Calculations on ordered ZnSe$_{0.75}$Te$_{0.25}$ (Cm, monoclinic) with r²SCAN yield an atomic volume of 24.2 Å^3/atom.
With r²SCAN, we obtain for Ba2CaMg6Sb6 (P-31m) a hole effective mass (harmonic mean over directions) of 0.260 mₑ, a Γ-point frequency of the computational cell's topmost phonon branch of 251.9 cm-1 and an alloy formation enthalpy from the P$\bar{3}$m1 parent compounds CaMg$_{2}$Sb$_{2}$ and BaMg$_{2}$Sb$_{2}$ of 14.92 meV per atom.
With r²SCAN, we obtain for pyrite-type SiN$_{2}$ (-2.4% equibiaxial strain in (001)) (remark: without LO-TO splitting) a highest optical phonon frequency at Γ of 1070 cm-1.
Calculations on In$_{2}$SnS$_{5}$ (P1, triclinic) with LDA yield a hole effective mass (harmonic mean over directions) of 0.515 mₑ.
With r²SCAN, we obtain for Nb4C3 (R3m) a near-Fermi-level density of states (DOS, window half-width ≈ 0.2 eV) of 0.377 states/eV per atom.
Calculations on VGeBi (I4mm, tetragonal) with r²SCAN yield an enthalpy of formation of 0.25 eV per atom.
With PET-OMAD-S (machine-learned potential), we obtain for IrPt$_{2}$Al$_{2}$ (P$\bar{3}$m1, trigonal) (5 GPa) a lowest zone-center optical phonon frequency (negative if imaginary) of 127.0 cm-1.
With HISS, we obtain for YCu$_{2}$Si$_{2}$ (I4/mmm, tetragonal) an atomic volume of 15.6 Å^3/atom.